DFT results

[ωB97M-V//r²SCAN+rVV10] a-SiO2 with an OH site density of 4.1 sites/nm², pentanenitrile adsorbed, 1.45 nm² cell (remark: not checked against measurements; one patch of a glass that a learned potential made; the slab has a lower form): adsorption energy for molecular (undissociated) adsorption, negative if favourable = -1.25 eV